When FePd₂Te₆ [C2/m, no. 12] is calculated with r2SCAN+rVV10, the layer thickness d (between outermost atomic centres) is 2.91 Å, the interlayer distance in the bulk crystal is 5.32 Å and the minimum interatomic separation between neighbouring layers is 3.40 Å. We ran HSE on a H interstitial next to a missing P atom in gallium phosphide (GaP) (remark: v_P–H_i can rearrange into a lower defect; v_P can rearrange into a lower defect) and found that its pairing energy (positive = bound) for p-type limit, E_F = E_v is 1.02 eV, its pairing energy (positive = bound) for E_F = E_v + E_g/2 is 1.93 eV and its pairing energy (positive = bound) for neutral defects is 2.63 eV.